Computed values

According to r²SCAN+D3(BJ), NaLiCdO2 (C2/m) (+0.75% biaxial strain in the (001) plane) has an elastic strain energy of 0.592 meV atom⁻¹ and a mean biaxial stress (tension positive) of 0.992 GPa. According to EAM (force field), tetragonal MoTa$_{4}$ (I4/m, #87) has a V/N of 17.5 Å^3/atom. According to HSE, cubic La$_{3}$CdO (Pm$\bar{3}$m, #221) (remark: doubtful) has a N(E) within ~0.2 eV of E$_{F}$ of 0.539 states/eV per atom. At the r²SCAN level, monoclinic InRb$_{2}$CsBr$_{4}$ (P2/m, #10) shows a V/N of 42.1 Å^3/atom.